{"formula": "(010) selenium monosulfide surface", "sg": "Fddd, #70", "case": "terminated by S over 2 Se, from the bulk band edges", "xc": "HSE06 hybrid DFT", "ionization energy [eV]": 5.79}
{"formula": "(010) cesium tetrafluoroantimonate surface", "sg": "Pbam, #55", "case": "terminated by 2 F over a half layer of Sb and 2 F, from the bulk band edges", "xc": "HSE06 hybrid DFT", "electron affinity [eV]": 1.91}
{"formula": "(101̄0) HoCuSi surface", "sg": "P6₃/mmc, #194", "case": "terminated by a half layer of Ho over CuSi", "xc": "r2SCAN meta-GGA", "tensile surface stress τ averaged over in-plane directions [N/m]": -0.2}
{"formula": "C₁₆H₁₅NO₃S₂", "sg": "P1̄, #2", "case": "F substitutional on O (F_{O}), 2i site at (0.31, 0.59, 0.28), in equilibrium with the host's decomposition products", "xc": "r2SCAN+rVV10 with HSE06 band edges", "midgap formation energy [eV]": 1.68}
{"formula": "Zr₂NiP₁.₅As₀.₅", "sg": "P6₃/mmc, #194", "case": "statistically disordered mixed crystal", "xc": "r2SCAN meta-GGA", "average Zr–P bond length [Å]": 2.61, "average Zr–As bond length [Å]": 2.68, "average Ni–P bond length [Å]": 2.17, "average Ni–As bond length [Å]": 2.26}
{"formula": "UO₂Br", "sg": "Cmcm, #63", "xc": "r2SCAN+rVV10", "calculated band gap of the monolayer [eV]": 1.01, "calculated lowest single-layer direct bandgap [eV]": 1.04, "calculated monolayer band gap with spin-orbit coupling [eV]": 0.81}
{"formula": "ZnV₃O₈", "sg": "P1, #1", "xc": "r2SCAN meta-GGA", "nearest-neighbour V–O distance [Å]": 1.62, "nearest-neighbour Zn–O distance [Å]": 1.95}
{"formula": "Zn8TeSe7", "sg": "F-43m", "case": "(110) surface, ending in Zn4Se4 over Zn4TeSe3, from the bulk band edges", "xc": "HSE06 hybrid DFT", "electron affinity [eV]": 3.94}
{"formula": "2H-YCuO₂", "sg": "P6₃/mmc, #194", "case": "F substitutional on O (F_{O}), growth conditions giving the lowest defect formation energy", "xc": "r2SCAN with HSE06 band edges", "midgap formation energy [eV]": 2.32}
{"formula": "(011̄5) 3R-CuRhO₂ surface", "case": "terminated by a half layer of Cu over RhO₂, from the bulk band edges", "xc": "r2SCAN meta-GGA", "ionization energy [eV]": 4.83}
{"formula": "(001) arsenopyrite-type FeSbS surface", "case": "terminated by Sb over S, from the bulk band edges", "xc": "HSE06 hybrid DFT", "electron affinity [eV]": 3.67}
{"formula": "(101̄1) NaInS₂ surface", "sg": "R3̄m, #166", "case": "terminated by a half layer of Na over S", "xc": "r2SCAN meta-GGA", "change in distance of the outermost Na atoms from the slab midplane on relaxation [Å]": -0.15}